Task: estimate the r2SCAN meta-GGA result for Ca2Pd6B (#225).
Answer: phonon-limited resistivity at 300 K along the best direction in r2SCAN 7.92 μΩ cm, ratio of the highest to the lowest resistivity by direction in r2SCAN 1.00, phonon-limited resistivity at 77 K by Ziman's formula in r2SCAN 1.20 μΩ cm, rise of the phonon-limited resistivity with temperature at 300 K in r2SCAN 0.389 % per K, Drude lifetime of the electrons at 300 K in r2SCAN 37.6 fs and plasma energy in r2SCAN 4.05 eV

Q: What does r2SCAN meta-GGA give for TiMoTc2 (#225)?
A: The phonon-limited resistivity at 300 K along the best direction in r2SCAN is 10.80 μΩ cm, the ratio of the highest to the lowest resistivity by direction in r2SCAN is 1.00, the phonon-limited resistivity at 77 K by Ziman's formula is 1.06 μΩ cm, the rise of the phonon-limited resistivity with temperature at 300 K in r2SCAN is 0.389 % per K, the Drude lifetime of the electrons at 300 K in r2SCAN is 24.8 fs and the plasma energy in r2SCAN is 4.28 eV.

Q: What does r2SCAN meta-GGA give for Zr5ReOs4 (P4/m)?
A: The phonon-limited resistivity at 300 K along the best direction in r2SCAN is 3.45 μΩ cm.

Q: What does r2SCAN meta-GGA give for Hf6MoZn5 (#65)?
A: The phonon-limited resistivity at 300 K along the best direction in r2SCAN is 43.66 μΩ cm.

Q: What does r2SCAN meta-GGA give for ScTi3B6C (#160)?
A: The phonon-limited resistivity at 300 K along the best direction in r2SCAN is 10.25 μΩ cm, the ratio of the highest to the lowest resistivity by direction in r2SCAN is 1.19, the phonon-limited resistivity at 77 K by Ziman's formula in r2SCAN is 0.25 μΩ cm, the rise of the phonon-limited resistivity with temperature at 300 K in r2SCAN is 0.559 % per K, the Drude lifetime of the electrons at 300 K is 32.1 fs and the plasma energy in r2SCAN is 3.75 eV.

Task: estimate the r2SCAN meta-GGA result for MgPd4Au3 (I4/mmm).
Answer: phonon-limited resistivity at 300 K along the best direction in r2SCAN 4.05 μΩ cm, ratio of the highest to the lowest resistivity by direction in r2SCAN 1.06, phonon-limited resistivity at 77 K by Ziman's formula in r2SCAN 0.79 μΩ cm, rise of the phonon-limited resistivity with temperature at 300 K in r2SCAN 0.350 % per K, Drude lifetime of the electrons at 300 K 34.1 fs and plasma energy in r2SCAN 5.90 eV

Task: estimate the r2SCAN meta-GGA result for PmAl2Ge2 (P-3m1).
Answer: phonon-limited resistivity at 300 K along the best direction in r2SCAN 13.99 μΩ cm, ratio of the highest to the lowest resistivity by direction in r2SCAN 7.31, phonon-limited resistivity at 77 K by Ziman's formula in r2SCAN 3.26 μΩ cm, rise of the phonon-limited resistivity with temperature at 300 K in r2SCAN 0.363 % per K, Drude lifetime of the electrons at 300 K in r2SCAN 11.6 fs and plasma energy in r2SCAN 4.63 eV

Task: estimate the r2SCAN meta-GGA result for Sc5O7 (#12).
Answer: phonon-limited resistivity at 300 K along the best direction in r2SCAN 27.27 μΩ cm